Simulation summary

crystal & space group & method & remark & result \\
\hline
barium stannate trihydrate (BaSn(OH)6) & P2_1/c, monoclinic & r2SCAN shifted to the HSE06 gap & - & index of refraction at 10° to the a-axis for a wavelength of 589 nm 1.66; index of refraction along b at a wavelength of 589 nm 1.66; n(589 nm) at 39° from c 1.67 \\
BaAgSn3 & I4mm, tetragonal & r2SCAN & - & number of electrons in occupied 5p states per Sn atom 2.9; band center ε_5p − E_F of occupied Sn states -2.89 eV \\
V3Cr2Fe & P4/mmm, tetragonal & r2SCAN & metallic, and in good metals electrons carry most of the heat & ratio of bulk modulus to shear modulus 1.54; longitudinal acoustic velocity 6.03 km/s; transverse acoustic velocity 3.56 km/s; Debye sound velocity v_D 3.94 km/s; θ_D 503 K; minimum lattice thermal conductivity 1.3 W/mK \\
Ti4TaC4 & I4/m, tetragonal & r2SCAN & - & incompressibility 227 GPa \\
Cu2AlSnSe4 & I-42m, tetragonal & r2SCAN & - & first-neighbor distance r(Al–Se) 2.40 angstrom; first-neighbor distance r(Cu–Se) 2.43 angstrom; first-neighbor distance r(Sn–Se) 2.75 angstrom \\
Rb2EuMgBi2 & P-4m2, tetragonal & r2SCAN+rVV10 shifted to the HSE06 gap & - & static refractive index n(0) 2.73; electronic contribution to the dielectric constant 7.47; refractive index n (λ = 589 nm) 2.85; birefringence Δn at long wavelengths 0.096; birefringence at 589 nm 0.122; direct absorption edge (α = 1 μm⁻¹) 1.31 eV \\
Mg2FeNi5B2 & P4/mbm, tetragonal & r2SCAN & - & number of electrons in occupied 3d states per Fe atom 6.6; band center ε_3d − E_F of occupied Fe states -3.22 eV; number of electrons in occupied 3d states per Ni atom 8.9; band center ε_3d − E_F of occupied Ni states -2.46 eV; number of electrons in occupied 2p states per B atom 3.0; band center ε_2p − E_F of occupied B states -4.57 eV \\
Rb2PdIBr3 & Amm2, orthorhombic & r2SCAN+rVV10 & - & E_f -1.27 eV atom⁻¹ \\
Mn3RhPt4 & Cmmm, orthorhombic & r2SCAN & - & size of the spin moment per manganese atom with spin-orbit interaction included 3.97 Bohr magnetons; size of the spin moment per rhodium atom with spin-orbit interaction included 0.45 Bohr magnetons; total spin magnetic moment with spin-orbit coupling 4.58 μB per formula unit \\
TiVIn2 & P4/mmm, tetragonal & r2SCAN & - & volume per atom 18.8 Å³/atom \\
Sr5SnGe2 & I4/mcm, tetragonal & r2SCAN & - & optical absorption per unit volume of a small spherical particle in water between 400 and 700 nm 14 μm²/μm³; optical absorption per unit volume of a small spherical particle in water between 700 and 1350 nm 3.4 μm²/μm³ \\
Y6As3P2Se & C2/m, monoclinic & r2SCAN & - & shear modulus of elasticity 60.3 GPa; Young's modulus of elasticity 146 GPa; Poisson's ratio 0.21; theoretical density 5.20 g/cc; bulk modulus 85.6 GPa; universal anisotropy 0.44 \\
La6P5 & C2/m & r2SCAN+rVV10 & - & ⟨q_Bader⟩(La) 1.54 e; ⟨q_Bader⟩(P) -1.81 e \\
Na3TlCe2Se6 & C2/m & r2SCAN+rVV10 & - & size of the spin moment per cerium atom with spin-orbit interaction included 0.79 Bohr magnetons \\
Y6CoSb2 & P-62m, hexagonal & r2SCAN+rVV10 & - & saturation magnetization 0.17 T; degree of spin polarisation at the Fermi energy 33 % \\
Tl3ScF6 & Fm-3m, cubic & r2SCAN & - & ΔE(VB1–VB2) 2.03 eV \\
ordered Hf0.5Ti0.5Ir & Cmcm, orthorhombic & r2SCAN & - & volume per atom 16.3 Å³/atom \\
Y4Rh3In & P4/mmm, tetragonal & r2SCAN & - & average Bader volume of Y 15.4 Å3; average Bader volume of Rh 27.6 Å3; average Bader volume of In 28.2 Å3 \\
CdZnS2 & P-4m2 & r2SCAN & - & m* of holes parallel to the (001) plane 0.69 m_0; hole effective mass along the c axis 0.86 m_0 \\
PtAg2Ga8 & C2/m, monoclinic & r2SCAN & - & hyperbolic bandwidth 0.00 eV; average interband ε₂ between 800 and 2500 nm 57 \\
LiNbI6 & C2/m, monoclinic & HSE06 & - & calculated direct band gap 1.07 eV; calculated band-gap energy (incl. SOC) 0.69 eV; calculated lowest direct bandgap including spin-orbit interaction 0.76 eV \\
LaNiAl2 & Cmcm, orthorhombic & r2SCAN & - & ρλ figure of merit along the worst transport axis 22.3 ×10⁻¹⁶ Ω m² \\
YCo2Ga2 & P4/nmm, tetragonal & r2SCAN & - & hyperbolic bandwidth 0.00 eV; average interband ε₂ between 800 and 2500 nm 45 \\
CrIrBe4 & F-43m & r2SCAN & - & E_f -0.47 eV atom⁻¹ \\